Calculations on rhombohedral V7O12 (#161) with r2SCAN+U yield a magnetic moment of 0.58 μB per atom.
Calculations on Ni3Ga2Sb4 (C2/m) with r2SCAN+rVV10 yield a volume of 18.6 Å³ per atom.
Calculations on monoclinic TaNb2Te5 (#12) with r2SCAN+rVV10 yield a formation energy of -0.50 eV per atom.
Calculations on rhombohedral Ti4Mn6AlGe (#166) with PBEsol+DMFT at 600 K with a fixed double counting yield a magnetic ions' share of the states at the poorer edge of the gap by DMFT, taken as 0 if there is no gap or a wide band sets it of 0.00 %.
Calculations on orthorhombic MnVSiO4 (#62) with r2SCAN+U yield a formation energy of -2.54 eV per atom.
Calculations on orthorhombic RhTe3 (#58) with r²SCAN yield a shear modulus of 37 GPa and a Young's modulus of 93 GPa.
Calculations on hexagonal Cu2ScAlO4 (#194) with r²SCAN yield a formation energy of -2.12 eV per atom.
With r²SCAN, we obtain for Li2CoFeAlS5 (P1) (remark: the magnetic order is undecided) a largest atomic moment of 3.54 μB, a magnetisation of 0.12 T and a lead of parallel spins over the best other order of -173 meV per magnetic atom.